Calculated properties

r2SCAN+U gives Mg₂Mn₂CrO₈ in C2/m (remark: the magnetic order is undecided) a magnetic moment of 0.6 μB per atom. r2SCAN+rVV10 predicts that TiMn2N in P4/mmm has a mean atomic volume of 11 Å^3/atom. r2SCAN+rVV10 predicts that Cs2MgFe(CN)6 in Fm-3m (remark: without LO-TO splitting) has a highest-frequency Γ mode without LO–TO splitting of 2204 cm⁻¹. r²SCAN predicts that GdMg₂Ag in Fm3̄m has a G of 21 GPa and an elastic modulus of 55 GPa. DD-r2SCANH with spin-orbit coupling gives KLi₂As in R3̄m a calculated electronic band gap of 1.6 eV. r2SCAN+rVV10 predicts that KU2Se6 in Immm has a D_calc of 6.73 g/cm^3, an energy relative to competing phases of -22 meV per atom, a cohesive energy per atom of 4.60 eV per atom and a N(E_F) of 0.12 per eV per atom. DD-r2SCANH with spin-orbit coupling predicts that CuGa₂PN₄ in I4̄ has a DD-r²SCANH direct–fundamental gap difference E_g,dir − E_g of 0.38 eV. r²SCAN gives K₂AgInBi₂ in Ibam an E_f of -0.4 eV per atom.